First-principles data

## ordered Hf0.5Zr0.5O2 (No. 115)
HSE06 results
total magnetic moment per atom: 0.00 μB per atom

## LiGdMg14Se16 (lithium gadolinium magnesium selenide) (No. 139)
r2SCAN results
ΔHf: -1.36 eV per atom

## AlLi5SiSe2 (No. 164)
r2SCAN results
V/N: 17.8 Å³ per atom

## Al3SbTe3 (No. 25)
HSE06 results
theoretical electronic band gap: 1.43 eV